First-principles data

Y2MgVO6 (P2_1/c, #14), (010) face, outermost layer 2 O, subsurface Y by r²SCAN+U => surface energy 1.42 J/m²
chalcopyrite zinc silicon arsenide, (110) face, outermost layer ZnSiAs2, subsurface ZnSiAs2, from the bulk band edges by r²SCAN => ionization potential (IP) 5.19 eV
LaAg2InF8 (P2/m), (101) surface, ending in F over F and 2 F, from the bulk band edges by HSE06 => conduction band minimum below the vacuum level 4.52 eV
sapphire (alumina), zinc-germanium pair (Zn_{Al}–Ge_{Al}) by r²SCAN (remark: some electrons of Ge_Al–Zn_Al(-4) may be the host's own; Ge_Al–Zn_Al(-4) may not be converged) => E(−2/−4) - E_VBM 7.31 eV
tetragonal AgInS2, Tm on Ag's site, in the growth that favours it most by r²SCAN with HSE06 band edges (remark: further charges may be stable) => defect formation energy with EF halfway between the VBM and CBM 1.22 eV
InGa2As3 (Cc, #9), Ga_In + In_Ga antisite pair, charge: 0 by r²SCAN+rVV10 => close anti-site pair energy 0.05 eV
tetragonal yttrium oxyfluoride, (100) face, outermost layer YOF, subsurface YOF by r²SCAN => perpendicular relaxation of the outermost yttrium atoms away from the slab's central plane -0.18 angstrom, perpendicular relaxation of the outermost oxygen atoms away from the slab's central plane 0.04 angstrom, perpendicular relaxation of the outermost fluorine atoms away from the slab's central plane -0.09 angstrom
diamond cubic silicon (Fd-3m, #227), carbon-gallium pair (C_{i}–Ga_{Si}) by HSE06 => complex binding energy for Ga_{Si}[−1] + C_{i}[+1] -> (Ga_{Si}–C_{i})[0] (energy cost of separating the pair) 0.83 eV, complex binding energy for Ga_{Si}[−1] + C_{i}[0] -> (Ga_{Si}–C_{i})[−1] (energy cost of separating the pair) 0.39 eV